Computed values

β-gallium(III) oxide (C2/m), Cl substitutional on O, charge +1, on the O site with 3 Ga at 1.84 to 1.94 Å, atom: Ga with 3 O at 1.80 to 1.81 Å and 1 Cl at 2.27 Å, 2.3 Å from the defect
functional: r2SCAN meta-GGA
ground-state partial charge on gallium from Bader analysis: 1.86 e
change in Ga Bader charge relative to the perfect crystal: -0.05 e